First-principles data

| formula | space group | system | method | remark | lattice thermal conductivity at 300 K (free paths limited by boundaries to 20 nm) [W/(m K)] | lattice thermal conductivity at 300 K (free paths limited by boundaries to 100 nm) [W/(m K)] | lattice thermal conductivity at 300 K (free paths limited by boundaries to 1000 nm) [W/(m K)] |
|---|---|---|---|---|---|---|---|
| 3C-SiC | #216 | titanium replacing carbon, charge +2, Ti relaxed off the site, like an interstitial beside a vacancy, no free-carrier scattering, 1e20 defects/cm³ | r2SCAN + T-matrix and Boltzmann transport | this method missed its lab check on dopants that give free carriers; the defect's scattering is probably a little low; may not be converged in the phonon mesh | 24.3 | 45.6 | 76.4 |